Computed values

Compound & Symmetry & Method & Theoretical band gap [eV] \\
\hline
Tl$_3$BO$_3$ & P6$_3$/m, hexagonal & PBEsol & 1.23 \\
Cd2Sn3O8 & C2/m & r²SCAN0 & 4.18 \\